Crystal & Symmetry & System & Method & Remark & Work function [eV] \\
\hline
intermetallic La$_2$Ir & - & thin film exposing the (10-10) face, roughly 11 Å in thickness, outermost La sites occupied by Ce & PBEsol+SOC & - & 2.74 \\
SrLa$_4$Se$_5$ (strontium lanthanum selenide) & I4/mmm & (110) face, film 12.1 angstroms in thickness & r2SCAN+D3(BJ) & - & 2.30 \\
LaIr$_2$Ge$_2$ (lanthanum iridium germanide) & P4/nmm & (100) face, film 8.5 angstroms in thickness & r²SCAN & - & 4.01 \\
BaMgAu & P4/nmm & (101) surface, 4.0 Å film & GGA-PBEsol & - & 3.09 \\
intermetallic Co$_8$Al(100) surface & I4/mmm & film 11.1 angstroms in thickness & r²SCAN & - & 4.48 \\
Cs$_2$TaBr$_6$ (cesium tantalum bromide) & Fm-3m & (110) face, film 3.8 angstroms in thickness & r2SCAN+SOC & - & 3.64 \\
Hf$_2$Te$_3$ (hafnium telluride) & P2$_1$/m & (100) face, film 13.9 angstroms in thickness & SG4 & - & 4.16 \\
MnFeGe & Pmmn & (010) surface, 9.4 Å film & LDA & - & 4.81 \\
intermetallic NbVFe$_2$(110) surface & P4/mmm & film 7.9 angstroms in thickness & r²SCAN & doubtful & 4.46 \\
Ti$_3$Ir$_2$Ge$_3$ (titanium iridium germanide) & P-62m & (10-10) face, film 12.2 angstroms in thickness & HSE & - & 4.66 \\
intermetallic TiNiCu$_2$(001) surface & P4/nmm & film 10.4 angstroms in thickness & HSE & - & 4.72 \\
Ti$_2$Nb$_2$CN$_3$(110) surface & P4/mmm & film 6.5 angstroms in thickness & SOGGA & - & 2.96 \\
Rh$_2$CoSb (rhodium cobalt antimonide) & I4/mmm & (100) face, film 5.9 angstroms in thickness & r²SCAN & - & 4.52 \\
PtPd4Ni4 & I4/mmm & (110) surface, 11.3 Å film & HSE & doubtful: the cells may be in different spin or electronic states, so their differences needn't come from the stated change & 4.53 \\
intermetallic ScPt$_2$In & - & thin film exposing the (110) face, roughly 9 Å in thickness, outermost In sites occupied by Ga & GGA-PBEsol & - & 4.18 \\
Mg6Y2Zr & P6/mmm & (11-20) surface, 8.9 Å film & r2SCAN+rVV10 & - & 3.83 \\
intermetallic YSc$_8$(110) surface & I4/mmm & film 13.8 angstroms in thickness & MS1 & - & 2.83 \\
Y$_4$Ga$_2$O (yttrium gallium oxide) & I4/mmm & (100) face, film 11.2 angstroms in thickness & BEEF-vdW & - & 3.17 \\
ordered Zr$_{0.5}$Ti$_{0.5}$C(11-20) surface & R-3m & film 4.8 angstroms in thickness & HSE & - & 3.74 \\
CsCuAs & C2/m & (010) surface, 6.2 Å film & LDA & - & 3.28 \\
intermetallic Zr$_2$ZnIn(100) surface & I4/mmm & film 8.7 angstroms in thickness & r2SCAN+SOC & - & 3.85 \\
NiBiO$_4$ (nickel bismuth oxide) & I4$_1$md & (110) face, film 7.1 angstroms in thickness & WC & - & 6.55 \\
HfTi$_2$O (hafnium titanium oxide) & - & thin film exposing the (100) face, thickness ≈ 9 Å, indices referred to the ordered cell, Ge substituted for the outermost Ti & r²SCAN & - & 4.39 \\
intermetallic Ba$_2$Al(010) surface & C2/m & film 9.1 angstroms in thickness & GGA-PBEsol & doubtful: a label or description may not fit the structure that was computed & 2.29 \\